the intermetallic RuPt (11-20) surface in P-6m2 (d_slab = 5.5 Å) was studied in PBEsol, where its surface energy σ equals 2.76 J m⁻².
Within PET-OMAD-S (machine-learned potential), the (110) surface of WMoSi4 in Cmme (5.9 Å film) is found to have a surface energy σ of 2.70 J m⁻².
The (11-20) surface of CdZnSeTe in R3m (12.7 Å film) was studied in LDA, where its surface energy σ equals 0.25 J m⁻².
The (11-20) surface of MgPbO3 in R3c (8.1 Å film) was studied in LDA (remark: doubtful: it includes the strain energy of another functional's geometry), where its surface energy σ equals 1.53 J m⁻².